First-principles data

We ran RPBE//rev-vdW-DF2 on SiO adsorbed on the (110) facet of Al3Ta with Al as the terminating layer (remark: the same calculation in rev-vdW-DF2 missed its lab check) and found that its adsorption energy E_ads (negative = bound) is -1.66 eV and its formation energy (gas-phase references: H2O, SiH4, H2) is -0.31 eV.

We ran rev-vdW-DF2//r2SCAN+rVV10 on ZrI4 adsorbate on a hydroxylated α-Al2O3(0001) surface with a bridging OH coverage of 15.3 per nm² (not dissociated, surface concentration 0.73E14 cm-2) (remark: not checked against measurements) and found that its adsorption energy (negative if bound) is -2.55 eV.

When HF adsorbed on GaN(10-10) with one NH2 on each top Ga and one H on each top N (not dissociated, surface concentration 1.01E14 cm-2) is calculated with HSE06-D3//r2SCAN+rVV10 (remark: not checked against measurements; at best metastable, as a reacted form is lower in r2SCAN+rVV10), the adsorption energy (negative if bound) is -0.57 eV.

When CH3OH on the mixed aluminum/nickel-terminated NiAl (110) surface is calculated with r2SCAN+rVV10//rev-vdW-DF2 (remark: the same calculation in rev-vdW-DF2 missed its lab check), the adsorption energy E_ads (negative = bound) is -0.82 eV and the formation energy (gas-phase references: CH4, H2O, H2) is 0.46 eV.

When MoOCl4/hydroxylated m-ZrO2(-111), bridging OH density 4.5 nm⁻² (not dissociated, surface concentration 0.75E14 cm-2) is calculated with ωB97M-V//r2SCAN+rVV10 (remark: not checked against measurements; a bond of the surface opens), the adsorption energy (negative if bound) is -2.67 eV.

We ran RPBE//rev-vdW-DF2 on AlH3(N(CH3)3) adsorbed on Al-terminated θ-CuAl2(001) precovered with 2.2 dmap per nm² (1.83 nm² cell, dmap: 1-dimethylamino-2-propoxide) (remark: the same calculation in rev-vdW-DF2 missed its lab check on clean surfaces; the surface itself rearranges) and found that its adsorption energy E_ads (negative = bound) is 0.57 eV.

When octafluorocyclobutane adsorbed on β-Si3N4(0001) with 6.0 OH and 6.0 NH per nm² (not dissociated, surface concentration 0.67E14 cm-2) is calculated with HSE06-D3//r2SCAN+rVV10 (remark: not checked against measurements; the surface is metastable, as it has a lower form), the adsorption energy (negative if bound) is -0.34 eV.

When imidazole adsorbed on amorphous HfO2 with 6.7 OH per nm² (not dissociated, surface concentration 0.84E14 cm-2) is calculated with HSE06-D3//r2SCAN+rVV10 (remark: not checked against measurements; one small patch, and a learned potential made the glass), the adsorption energy (negative if bound) is -1.57 eV.

We ran ωB97M-V//r2SCAN+rVV10 on atomic N adsorbed on dried amorphous SiO2, with strained, exposed Si and 1.4 free OH per nm² (adsorbate surface density 0.69 × 10¹⁸ m⁻²) (remark: the same calculation in r2SCAN+rVV10 missed its lab check; one small patch, and a learned potential made the glass; the surface is metastable, as it has a lower form; a bond of the surface opens) and found that its adsorption energy (negative if bound) is -1.64 eV and its adsorption energy referenced to half a gas-phase N2 molecule is 3.37 eV.

When Ru(dmbd)(CO)3 adsorbed on Ru(0001) precovered with 10.1 H per nm² (1.59 nm² cell, dmbd: 2,3-dimethylbutadiene) is calculated with r2SCAN+rVV10//rev-vdW-DF2 (remark: the same calculation in rev-vdW-DF2 missed its lab check on clean surfaces; the search may have missed a lower arrangement of the layer), the adsorption energy E_ads (negative = bound) is -3.64 eV.

When Al(C2H5)Cl2 adsorbed on Al/Ir-terminated IrAl(110) is calculated with rev-vdW-DF2 (remark: this method missed its lab check), the adsorption energy E_ads (negative = bound) is -2.04 eV and the reaction energy to form it from solid aluminum and gaseous CH4, HCl and H2 is -2.80 eV.

When the SiBr3N(CH3)2/TiSi(210) adsorption system (Si-terminated surface, crystal axes chosen so that b < c < a) is calculated with r2SCAN+rVV10//rev-vdW-DF2 (remark: the same calculation in rev-vdW-DF2 missed its lab check), the adsorption energy E_ads (negative = bound) is -1.04 eV and the E_f vs. CH4(g), NH3(g), SiH4(g), HBr(g) and H2(g) is -1.89 eV.